DFT results

DFT (r2SCAN) run on a-NiNbSi (atomic ratio Ni:Nb:Si = 61:25:14) (remark: a learned potential made the glass) finished: density = 8.321 g/cm³, mean coordination = 12.1, mean bond length = 2.604 Å, formation energy = -0.275 eV/atom